First-principles data

With r2SCAN, we obtain for cubic Ni21P6Sn2 [Fm-3m, no. 225] a first-neighbor distance r(Ni–P) of 2.14 angstrom, a shortest Ni–Ni distance of 2.36 angstrom and a first-neighbor distance r(Ni–Sn) of 2.55 angstrom.
With r2SCAN, we obtain for tetragonal InO [I4/mmm, no. 139] a first-neighbor distance r(In–O) of 2.19 angstrom.
With r2SCAN+rVV10, we obtain for orthorhombic CuO2RbTl2 [Pnnm, no. 58] a first-neighbor distance r(Cu–O) of 1.79 angstrom, a first-neighbor distance r(Tl–O) of 2.36 angstrom and a first-neighbor distance r(Rb–O) of 2.84 angstrom.
With r2SCAN+rVV10, we obtain for Ba2MgPd2 [R-3m] a first-neighbor distance r(Mg–Pd) of 2.69 angstrom and a first-neighbor distance r(Ba–Pd) of 3.26 angstrom.
Calculations on orpiment (As2S3) with r2SCAN+rVV10 yield a first-neighbor distance r(As–S) of 2.25 angstrom.
With r2SCAN, we obtain for monoclinic CrRh2Se4 [C2/m, no. 12] a first-neighbor distance r(Rh–Se) of 2.45 angstrom and a first-neighbor distance r(Cr–Se) of 2.59 angstrom.
With r2SCAN+U, we obtain for triclinic Ba3Mo2O18P4 [P-1, no. 2] a first-neighbor distance r(P–O) of 1.52 angstrom, a first-neighbor distance r(Mo–O) of 1.70 angstrom and a first-neighbor distance r(Ba–O) of 2.69 angstrom.
With r2SCAN+rVV10, we obtain for rhombohedral BrHTeU [R3m, no. 160] a first-neighbor distance r(U–H) of 2.26 angstrom, a first-neighbor distance r(H–Br) of 2.97 angstrom and a first-neighbor distance r(U–Te) of 3.06 angstrom.
Calculations on sarcopside-type Ni3O8P2 [P2_1/c, no. 14] with r2SCAN+U yield a first-neighbor distance r(P–O) of 1.53 angstrom and a first-neighbor distance r(Ni–O) of 2.01 angstrom.
Calculations on hexagonal Ba3MnN3 [P6_3/m, no. 176] with r2SCAN yield a first-neighbor distance r(Mn–N) of 1.71 angstrom and a first-neighbor distance r(Ba–N) of 2.81 angstrom.
With r2SCAN+rVV10, we obtain for monoclinic CrLiP2S6 [C2/c, no. 15] a first-neighbor distance r(P–S) of 2.02 angstrom, a first-neighbor distance r(Cr–S) of 2.43 angstrom and a first-neighbor distance r(Li–S) of 2.61 angstrom.
With r2SCAN, we obtain for trigonal GeO8Si3 [P3_221, no. 154] a first-neighbor distance r(Si–O) of 1.61 angstrom and a first-neighbor distance r(Ge–O) of 1.73 angstrom.
Calculations on hexagonal AgLa3S7Sn [P6_3, no. 173] with r2SCAN yield a first-neighbor distance r(Sn–S) of 2.36 angstrom, a first-neighbor distance r(Ag–S) of 2.46 angstrom and a first-neighbor distance r(La–S) of 2.94 angstrom.
With r2SCAN+rVV10, we obtain for beta′-As2Te3 a first-neighbor distance r(As–Te) of 2.72 angstrom.
With r2SCAN, we obtain for orthorhombic Cu2O3Sr [Cmmm, no. 65] a first-neighbor distance r(Cu–O) of 1.89 angstrom and a first-neighbor distance r(Sr–O) of 2.63 angstrom.
Calculations on triclinic B6Ba7FeO18 [P-1, no. 2] with r2SCAN yield a first-neighbor distance r(B–O) of 1.36 angstrom, a first-neighbor distance r(Fe–O) of 1.90 angstrom and a first-neighbor distance r(Ba–O) of 2.61 angstrom.